Ni(dmap)2 adsorbed on Al-terminated Ni2Al3(10-11), dmap: 1-dimethylamino-2-propoxide
functional: detailed balance with unit sticking on r²SCAN+rVV10//rev-vdW-DF2
remark: the same calculation in rev-vdW-DF2 missed its lab check on binding energies
log10 of the desorption rate constant in s⁻¹ (200 °C): -38.9
log10 of the desorption rate constant in s⁻¹ (300 °C): -28.9
log10 of the desorption rate constant in s⁻¹ (400 °C): -21.8

AlH2Cp adsorbed on Al/Cu-terminated η2-CuAl(001) (axes b < c < a)
functional: detailed balance with unit sticking on r²SCAN+rVV10//rev-vdW-DF2
remark: the same calculation in rev-vdW-DF2 missed its lab check on binding energies
log10 of the desorption rate constant in s⁻¹ (200 °C): -7.0
log10 of the desorption rate constant in s⁻¹ (300 °C): -2.8
log10 of the desorption rate constant in s⁻¹ (400 °C): 0.2

Al(CH3)2Cl at Al-terminated ZrAl3(110) (D0₂₃ phase)
functional: detailed balance with unit sticking on r²SCAN+rVV10//rev-vdW-DF2
remark: the same calculation in rev-vdW-DF2 missed its lab check on binding energies; some starts fell apart, so it may be short-lived
log10 of the desorption rate constant in s⁻¹ (200 °C): 1.3
log10 of the desorption rate constant in s⁻¹ (300 °C): 4.1
log10 of the desorption rate constant in s⁻¹ (400 °C): 6.1